Simulation summary

Crystal & Symmetry & System & Functional & Isotropic ¹³C hyperfine coupling constant [MHz] & Dipolar part of the ¹³C hyperfine interaction, (A∥ − A_iso)/2 [MHz] & Local spin population from Voronoi analysis [electrons] & Spin-up minus spin-down s occupation in the atom's PAW sphere [electrons] & Site-projected net spin of p character (PAW sphere) [electrons] \\
\hline
4H-SiC & P63mc & P on Si's site next to interstitial C, 4H polytype, charge 0, spin 1/2, on the hexagonal site of Si, about Cs symmetry, nucleus: C with 1 C at 1.40 Å, 1 P at 1.67 Å and 2 Si at 1.99 to 2.21 Å, part of the defect and with the most spin & DFT-HSE06 & 37.5 & 44.8 & 0.480 & 0.013 & 0.244 \\